DFT results

B20 RhSi, Fuchs–Sondheimer p = 0, no grain-boundary scattering, averaged over orientations; r2SCAN + a Boltzmann size-effect model (remark: not checked against measurements; its bulk resistivity comes from a calculation that missed its lab check; leaves out conduction by topological surface states); thin-film resistivity at 295 K and 5 nm thickness: 143 μΩ·cm; thin-film resistivity at 295 K and 10 nm thickness: 106 μΩ·cm; thin-film resistivity at 295 K and 20 nm thickness: 85.7 μΩ·cm; thin-film resistivity at 295 K and 50 nm thickness: 72.5 μΩ·cm
cubic Ga2RuLi (#225), (111)-oriented single crystal, current in the (111) plane at 90° to [10-1], completely diffuse boundary scattering at the surfaces; r2SCAN + a Boltzmann size-effect model (remark: not checked against measurements; its bulk resistivity comes from a calculation that missed its lab check); thin-film resistivity at 295 K and 5 nm thickness: 31.2 μΩ·cm; thin-film resistivity at 295 K and 10 nm thickness: 27.0 μΩ·cm; thin-film resistivity at 295 K and 20 nm thickness: 25.0 μΩ·cm
tetragonal Cu2ScSi2 (#139), Fuchs–Sondheimer p = 0, no grain-boundary scattering, averaged over orientations; PBEsol + a Boltzmann size-effect model (remark: not checked against measurements; its bulk resistivity comes from a calculation that missed its lab check); thin-film resistivity at 295 K and 5 nm thickness: 25.1 μΩ·cm; thin-film resistivity at 295 K and 10 nm thickness: 17.7 μΩ·cm; thin-film resistivity at 295 K and 20 nm thickness: 13.6 μΩ·cm; thin-film resistivity at 295 K and 50 nm thickness: 11.0 μΩ·cm
orthorhombic MoB, (101)-oriented single crystal, current in the (101) plane at 90° to [10-1], completely diffuse boundary scattering at the surfaces; r2SCAN + a Boltzmann size-effect model (remark: not checked against measurements; its bulk resistivity comes from a calculation that missed its lab check); thin-film resistivity at 295 K and 5 nm thickness: 20.7 μΩ·cm; thin-film resistivity at 295 K and 10 nm thickness: 16.5 μΩ·cm; thin-film resistivity at 295 K and 20 nm thickness: 14.4 μΩ·cm
rock-salt HfN, Fuchs–Sondheimer p = 0, no grain-boundary scattering, averaged over orientations; PBEsol + a Boltzmann size-effect model (remark: not checked against measurements; its bulk resistivity comes from a calculation that missed its lab check); thin-film resistivity at 295 K and 5 nm thickness: 17.1 μΩ·cm; thin-film resistivity at 295 K and 10 nm thickness: 13.8 μΩ·cm; thin-film resistivity at 295 K and 20 nm thickness: 12.2 μΩ·cm; thin-film resistivity at 295 K and 50 nm thickness: 11.3 μΩ·cm
ZrIr (Cmcm), (100) top surface, current in that plane and perpendicular to [001], single crystal with fully diffuse surfaces; r2SCAN + a Boltzmann size-effect model (remark: not checked against measurements; its bulk resistivity comes from a calculation that missed its lab check); thin-film resistivity at 295 K and 5 nm thickness: 96.9 μΩ·cm; thin-film resistivity at 295 K and 10 nm thickness: 70.8 μΩ·cm; thin-film resistivity at 295 K and 20 nm thickness: 56.2 μΩ·cm
cubic Rh2As (#225), (001) surface orientation, [110] transport direction, no grain boundaries, purely diffuse surface scattering; r2SCAN + a Boltzmann size-effect model (remark: not checked against measurements; its bulk resistivity comes from a calculation that missed its lab check); thin-film resistivity at 295 K and 5 nm thickness: 15.3 μΩ·cm; thin-film resistivity at 295 K and 10 nm thickness: 10.1 μΩ·cm; thin-film resistivity at 295 K and 20 nm thickness: 7.28 μΩ·cm
tetragonal Ni2B (#140), (110) surface orientation, [1-11] transport direction, no grain boundaries, purely diffuse surface scattering; r2SCAN + a Boltzmann size-effect model (remark: not checked against measurements; its bulk resistivity comes from a calculation that missed its lab check); thin-film resistivity at 295 K and 5 nm thickness: 18.4 μΩ·cm; thin-film resistivity at 295 K and 10 nm thickness: 13.7 μΩ·cm; thin-film resistivity at 295 K and 20 nm thickness: 11.1 μΩ·cm
211 MAX phase AlTi2C, (0001)-oriented single crystal, current in the (0001) plane at 90° to [11-20], completely diffuse boundary scattering at the surfaces; r2SCAN + a Boltzmann size-effect model (remark: not checked against measurements; its bulk resistivity comes from a calculation that missed its lab check); thin-film resistivity at 295 K and 5 nm thickness: 11.7 μΩ·cm; thin-film resistivity at 295 K and 10 nm thickness: 10.0 μΩ·cm; thin-film resistivity at 295 K and 20 nm thickness: 9.14 μΩ·cm
LaPd (Cmcm), (100) top surface, current in that plane and perpendicular to [001], single crystal with fully diffuse surfaces; r2SCAN + a Boltzmann size-effect model (remark: not checked against measurements; its bulk resistivity comes from a calculation that missed its lab check); thin-film resistivity at 295 K and 5 nm thickness: 42.1 μΩ·cm; thin-film resistivity at 295 K and 10 nm thickness: 36.4 μΩ·cm; thin-film resistivity at 295 K and 20 nm thickness: 33.4 μΩ·cm
orthorhombic Au3Zr (#59), (110) top surface, current along [001], single crystal, fully diffuse surfaces, setting with a < b; r2SCAN + a Boltzmann size-effect model (remark: not checked against measurements; its bulk resistivity comes from a calculation that missed its lab check); thin-film resistivity at 295 K and 5 nm thickness: 60.0 μΩ·cm; thin-film resistivity at 295 K and 10 nm thickness: 51.1 μΩ·cm; thin-film resistivity at 295 K and 20 nm thickness: 46.6 μΩ·cm
orthorhombic Pt2MgCa2 (#71), (010) surface orientation, [100] transport direction, no grain boundaries, purely diffuse surface scattering; r2SCAN + a Boltzmann size-effect model (remark: not checked against measurements; its bulk resistivity comes from a calculation that missed its lab check); thin-film resistivity at 295 K and 5 nm thickness: 20.8 μΩ·cm; thin-film resistivity at 295 K and 10 nm thickness: 14.6 μΩ·cm; thin-film resistivity at 295 K and 20 nm thickness: 11.3 μΩ·cm